Calculated properties

TaN (No. 187), unsupported 1.3-nm-thick nanosheet with (0001) faces, made, 9 atomic layers, symmetric Ta termination; RPBE on rescaled r²SCAN geometries (remark: not checked against measurements); formation energy per atom relative to the bulk compound at 0 K (chemical potential of excess atoms taken from tantalum metal) 0.312 eV/atom; excess energy per unit nominal surface area at 0 K with metallic tantalum as the reference for surplus atoms 2.96 J m-2
Co (Fm-3m), free-standing 1.2 nm thick (111) film, 6 atomic layers; GGA-PBEsol (remark: not checked against measurements); per-atom excess energy E_exc vs. bulk (0 K) 0.263 eV/atom; energy relative to bulk, normalised to the nominal surface area (T = 0 K) 2.44 J m-2
NbAs (No. 109), isolated [100] wire in vacuum, 0.62 nm in diameter,, 6 atoms per unit cell, composition Nb3As3; RPBE on rescaled r²SCAN geometries (remark: not checked against measurements); per-atom excess energy E_exc vs. bulk (0 K) 0.757 eV/atom; energy relative to bulk, normalised to the nominal surface area (T = 0 K) 1.05 J m-2
Ir (No. 225), isolated [100] wire in vacuum, 1.23 nm in diameter,, 32 atoms per unit cell; r²SCAN (remark: not checked against measurements); per-atom excess energy E_exc vs. bulk (0 K) 0.984 eV/atom; energy relative to bulk, normalised to the nominal surface area (T = 0 K) 3.39 J m-2
Al (No. 225), isolated [100] wire in vacuum, 0.55 nm in diameter,, 6 atoms per unit cell; r²SCAN (remark: not checked against measurements; partly reconstructed from the ideal cut); per-atom excess energy E_exc vs. bulk (0 K) 0.910 eV/atom; energy relative to bulk, normalised to the nominal surface area (T = 0 K) 1.27 J m-2
NiSi2 (Fm-3m), free-standing 1.24 nm thick (111) film, 12 atomic layers, both faces Si-terminated and cut 0.78 Å above the next Ni layer; r²SCAN (remark: not checked against measurements); per-atom excess energy E_exc vs. bulk (0 K) 0.147 eV/atom; energy relative to bulk, normalised to the nominal surface area (T = 0 K) 1.13 J m-2
Ru (No. 194), unsupported 2.99-nm-thick nanosheet with (0001) faces, made, 14-layer slab; RPBE on rescaled r²SCAN geometries (remark: not checked against measurements); per-atom excess energy E_exc vs. bulk (0 K) 0.139 eV/atom; energy relative to bulk, normalised to the nominal surface area (T = 0 K) 2.41 J m-2
Mo (No. 229), unsupported 3.94-nm-thick nanosheet with (100) faces, made, 25-layer slab; PBEsol on rescaled r²SCAN geometries (remark: not checked against measurements); per-atom excess energy E_exc vs. bulk (0 K) 0.175 eV/atom; energy relative to bulk, normalised to the nominal surface area (T = 0 K) 3.58 J m-2
MoSi2 (No. 139), isolated [001] wire in vacuum, 0.63 nm in diameter,, 18 atoms per unit cell, composition Mo6Si12; r²SCAN (remark: not checked against measurements); per-atom excess energy E_exc vs. bulk (0 K) 1.242 eV/atom; energy relative to bulk, normalised to the nominal surface area (T = 0 K) 2.33 J m-2
RhAl (No. 221), isolated [111] wire in vacuum, 0.57 nm in diameter,, 10 atoms per unit cell, composition Al5Rh5; PBEsol on rescaled r²SCAN geometries (remark: not checked against measurements); per-atom excess energy E_exc vs. bulk (0 K) 1.515 eV/atom; energy relative to bulk, normalised to the nominal surface area (T = 0 K) 2.63 J m-2
TiSi (No. 62), isolated [001] wire in vacuum, 0.55 nm in diameter,, 8 atoms per unit cell, composition Ti4Si4; r²SCAN (remark: not checked against measurements; magnetic here, unlike the bulk, perhaps spuriously); per-atom excess energy E_exc vs. bulk (0 K) 1.340 eV/atom; energy relative to bulk, normalised to the nominal surface area (T = 0 K) 2.00 J m-2
CoSi2 (No. 225), unsupported 0.31-nm-thick nanosheet with (111) faces, made, 3 atomic layers, Si termination top and bottom, bulk-truncated d_12(Si–Co) = 0.77 Å; PBEsol on rescaled r²SCAN geometries (remark: not checked against measurements); per-atom excess energy E_exc vs. bulk (0 K) 0.826 eV/atom; energy relative to bulk, normalised to the nominal surface area (T = 0 K) 1.62 J m-2